Computed values

hydroxylated (0001) surface of α-Al2O3 with a bridging OH density of 15.3 nm⁻², Sb atom (in C4H12N2Sb; bonded to 2 N, and to O of the surface) of the adsorbed product of the step O-H* + Sb(NMe2)3 → O-Sb(NMe2)2* + HNMe2, adsorption density 0.73 nm⁻²
functional: HSE06 ΔSCF on r2SCAN+rVV10 geometries
remark: not checked against measurements; the product may have lower forms; less sure, as electrons probably drifted into a level that the hole pulls down
core-level Sb 3d5/2 binding-energy shift (relative to Sb bonded to 3 N in gaseous Sb(NMe2)3): -0.64 eV